Compound	System	Theory	Remark	Largest O displacement magnitude u_max from ideal positions [angstrom]
rutile TiO₂ supercell (16 formula units) with 2 Sc and 1 Mo substituting for Ti atoms	lowest arrangement found, stress-free, space group Fmm2	r2SCAN+rVV10	not checked against measurements; the rutile cell can't hold a distortion that may lower it; functionals give different space groups	0.14